Computed values

PBE0-D3(BJ)/SMD//B3LYP-D4 predicts that the aqueous reaction H15FSi10 (SMILES F[Si]12[SiH2][SiH]3[SiH2][SiH]([SiH2][SiH]([SiH2]3)[SiH2]1)[SiH2]2) + HOCl → HCl + H15FOSi10 (SMILES F[Si]12O[SiH2][SiH]3[SiH2][SiH]([SiH2][SiH]([SiH2]3)[SiH2]1)[SiH2]2) (undissociated molecules at 1 mol/L in pure water, no explicit solvent) (remark: checked against only a few measurements) has a ΔG of reaction (25 °C) of -390.0 kJ mol⁻¹.

PBE0-D3(BJ)/SMD//B3LYP-D4 gives the aqueous reaction Si(CH3)2(OSiH3)(CH=CH2) + HF → SiF(CH3)2(CH=CH2) + SiH3(OH) (undissociated molecules at 1 mol/L in pure water, no explicit solvent) (remark: checked against only a few measurements; the continuum hydrates HF too weakly) a ΔG of reaction (25 °C) of -32.3 kJ mol⁻¹.

ωB97M-V/C-PCM//B3LYP-D4 predicts that the aqueous reaction H3PO4 + Y(OH)2(OYF2(H2O))(H2O) → YF2(OP(O)(OH)2)(H2O) + Y(OH)3(H2O) (undissociated molecules at 1 mol/L in pure water, no explicit solvent) (remark: checked against only a few measurements) has a ΔG of reaction (25 °C) of -8.0 kJ mol⁻¹.

r2SCAN-D4/SMD//B3LYP-D4 gives the aqueous-phase reaction between CH3C(O)OOH and GeH(GeH3)(SiH3)2 forming CH3COOH and Ge(OH)(GeH3)(SiH3)2 (1 M undissociated species in pure water, implicit solvent only) (remark: checked against only a few measurements) a ΔG of reaction (25 °C) of -334.6 kJ mol⁻¹.

LC-ωPBE-D3(BJ)/SMD//B3LYP-D4 gives the aqueous-phase reaction of CH3COOH with SiF3(OSiH3) to form SiF3(OC(O)(CH3)) and SiH3(OH) (1 M undissociated species in pure water, implicit solvent only) (remark: checked against only a few measurements) a ΔG of reaction (25 °C) of 45.5 kJ mol⁻¹.

ωB97M-V/C-PCM//B3LYP-D4 predicts that the reaction of Si(OH)3(CH2Si(OH)3) with HF in water to yield Si(OH)3(CH3) and SiF(OH)3 (1 M undissociated species in pure water, implicit solvent only) (remark: checked against only a few measurements) has a ΔG of reaction (25 °C) of -127.6 kJ mol⁻¹.

ωB97M-V/SMD//B3LYP-D4 predicts that the aqueous-phase reaction between NH2OH and Si(GeH3)4 forming Si(GeH3)3(ONH2) and GeH4 (1 M undissociated species in pure water, implicit solvent only) (remark: checked against only a few measurements) has a ΔG of reaction (25 °C) of -33.6 kJ mol⁻¹ and an electronic reaction energy of -24.6 kJ mol⁻¹.

r2SCAN-D4/SMD//B3LYP-D4 predicts that the aqueous-phase reaction of H3PO4 with GeF2(OH)(OSiH3) to form P(O)(OH)2(OGeF2(OH)) and SiH3(OH) (1 M undissociated species in pure water, implicit solvent only) (remark: checked against only a few measurements) has a ΔG of reaction (25 °C) of 14.9 kJ mol⁻¹.

LC-ωPBE-D3(BJ)/SMD//B3LYP-D4 gives the aqueous reaction CH3C(O)OOH + Si(OH)2(CH3)(OSiH3) → CH3COOH + Si(OH)2(OCH3)(OSiH3) (undissociated molecules at 1 mol/L in pure water, no explicit solvent) (remark: checked against only a few measurements) a ΔG of reaction (25 °C) of -330.5 kJ mol⁻¹.

ωB97M-V/SMD//B3LYP-D4 predicts that the aqueous-phase reaction between H2O2 and SiF(OH)3 forming H2O and SiF(OH)2(OOH) (1 M undissociated species in pure water, implicit solvent only) (remark: checked against only a few measurements) has a ΔG of reaction (25 °C) of 30.2 kJ mol⁻¹ and an electronic reaction energy of 16.8 kJ mol⁻¹.

ωB97M-V/SMD//B3LYP-D4 gives the formation of Sc(OH)2(NH2)(H2O) and ScCl3(H2O) from HCl and Sc(OH)2(NHScCl2(H2O))(H2O) in aqueous solution (1 M undissociated species in pure water, implicit solvent only) (remark: checked against only a few measurements) a ΔG of reaction (25 °C) of -87.2 kJ mol⁻¹ and an electronic reaction energy of -79.1 kJ mol⁻¹.

PBE0-D3(BJ)/SMD//B3LYP-D4 gives the aqueous reaction HCl + Sn(OH)3(OSnF2(OH)) → SnF2Cl(OH) + Sn(OH)4 (undissociated molecules at 1 mol/L in pure water, no explicit solvent) (remark: checked against only a few measurements) a ΔG of reaction (25 °C) of -62.8 kJ mol⁻¹.

DLPNO-CCSD(T)/CBS//B3LYP-D4 plus ωB97M-V/SMD solvation predicts that the aqueous reaction SiF3(SiH2PH2) + H2O → SiF3(OH) + SiH3(PH2) (undissociated molecules at 1 mol/L in pure water, no explicit solvent) (remark: checked against only a few measurements) has a ΔG of reaction (25 °C) of -118.1 kJ mol⁻¹.

ωB97M-V/SMD//B3LYP-D4 predicts that the aqueous reaction HF + [SiF3(OAl(OH)3)]⁻ → SiF4 + [Al(OH)4]⁻ (1 M undissociated species in pure water, implicit solvent only) (remark: checked against only a few measurements; the continuum hydrates HF too weakly; continuum solvation is poor at so high a charge) has a ΔG of reaction (25 °C) of 29.8 kJ mol⁻¹ and an electronic reaction energy of 39.2 kJ mol⁻¹.

PBE0-D3(BJ)/SMD//B3LYP-D4 predicts that the aqueous-phase reaction H3PO4 + Y(OH)2(OHf(OH)3)(H2O) -> P(O)(OH)2(OHf(OH)3) + Y(OH)3(H2O) (1 M undissociated species in pure water, implicit solvent only) (remark: checked against only a few measurements) has a ΔG of reaction (25 °C) of -12.0 kJ mol⁻¹.

PBE0-D3(BJ)/SMD//B3LYP-D4 predicts that the aqueous reaction Si(OH)(CH3)2(OSiH3) + H2O2 → Si(OH)(CH3)2(OOH) + SiH3(OH) (undissociated molecules at 1 mol/L in pure water, no explicit solvent) (remark: checked against only a few measurements) has a ΔG of reaction (25 °C) of 24.5 kJ mol⁻¹.